Simulation summary

compound, space group, theory, K0 [GPa]
Na2 O4 Pd3, #71, r2SCAN+rVV10, 116
Ba1 Ga1 Mg2 Si1, #107, DFT (r2SCAN), 47
In2 Rh1 Y1, #63, DFT (r2SCAN), 96
Bi1 Pb4, #166, DFT (r2SCAN), 46
As1 Li1 O4 Zn1, #146, r2SCAN+rVV10, 81
Al1 Cu2 In1 Te4, #82, r2SCAN+rVV10, 55
Hf2 N3 Ti1, #164, DFT (r2SCAN), 275
Ba1 Mg11, #141, DFT (r2SCAN), 34
Cu2 Ga2 Mn4 N1, #123, DFT (r2SCAN), 101
Au1 Ba1 La1 S3, #63, r2SCAN+rVV10, 55
Bi1 Ge5 La8, #82, DFT (r2SCAN), 52
Ni1 O4 Se1, #63, r2SCAN+U, 83